Relaxed structures from a DFT study of the reaction SiH3N(CH3)2* → N(CH3)2* + SiH3* on Si-terminated Mo3Si(110) precovered with 7.4 Br per nm²

They can include metastable forms and reference structures, such as a clean host or a free molecule. Learned potentials proposed many of the starting structures, and made any amorphous part.

A slab (Br10Mo48Si24), relaxed in rev-vdW-DF2 with the first 32 atoms held:
82
Lattice="11.9807 0 0 -3.9936 11.2955 0 0 0 25" pbc="T T F"
Si 5.99 0 6
Si 9.984 1.412 6
Si 1.997 2.824 6
Si 5.99 4.236 6
Si -1.997 5.648 6
Si 1.997 7.06 6
Si 5.99 8.472 6
Si -1.997 9.884 6
Mo 0.499 0.706 6.865
Mo 3.494 0.706 6.865
Mo -0.499 3.53 6.865
Mo 8.486 3.53 6.865
Mo 4.493 6.354 6.865
Mo 7.488 6.354 6.865
Mo 0.499 9.178 6.865
Mo 3.494 9.178 6.865
Mo 7.987 0.706 7.729
Mo 5.99 2.118 7.729
Mo 3.994 3.53 7.729
Mo 1.997 4.942 7.729
Mo 0 6.354 7.729
Mo -1.997 7.766 7.729
Mo 7.987 9.178 7.729
Mo 5.99 10.589 7.729
Mo 1.498 2.118 8.594
Mo 10.483 2.118 8.594
Mo 6.489 4.942 8.594
Mo 9.485 4.942 8.594
Mo 2.496 7.766 8.594
Mo 5.491 7.766 8.594
Mo -1.498 10.589 8.594
Mo 1.498 10.589 8.594
Si 0.005 0.007 9.434
Si 4.005 1.409 9.423
Si 7.991 2.818 9.42
Si -0.015 4.24 9.431
Si 3.973 5.638 9.449
Si 7.992 7.062 9.425
Si -0.003 8.467 9.432
Si 4.002 9.903 9.448
Mo 6.57 0.763 10.323
Mo 5.417 3.46 10.307
Mo 2.535 3.599 10.338
Mo 1.435 6.29 10.321
Mo -2.537 9.072 10.337
Mo 6.525 9.274 10.313
Mo 9.431 0.621 10.376
Mo -1.432 6.464 10.361
Mo 2.002 0.74 11.097
Mo 0.001 2.122 11.149
Mo 9.977 3.509 11.107
Mo 7.986 4.944 11.1
Mo 5.983 6.343 11.097
Mo 4.008 7.778 11.114
Mo -0.01 10.583 11.099
Mo 2.001 9.181 11.156
Mo 4.35 1.992 12.039
Mo 7.624 2.277 12.042
Mo 0.408 4.771 12.045
Mo 7.562 10.752 12.038
Mo 3.598 5.039 12.117
Mo 8.378 7.542 12.085
Mo -0.33 8.026 12.244
Mo 4.347 10.383 12.287
Si 6.005 0.025 12.678
Si 5.923 4.212 12.692
Si 9.977 5.657 12.685
Si 1.998 7.045 12.68
Si 5.989 8.479 12.672
Si -1.992 9.92 12.655
Si 9.975 1.399 12.842
Si 2.027 2.87 12.859
Br 4.815 0.813 14.529
Br 7.203 3.422 14.539
Br -0.687 4.934 14.518
Br -3.223 10.6 14.516
Br 3.076 6.231 14.608
Br 7.113 7.565 14.554
Br -0.232 8.338 14.771
Br 4.135 10.104 14.803
Br 10.199 1.66 15.106
Br 1.905 2.649 15.152
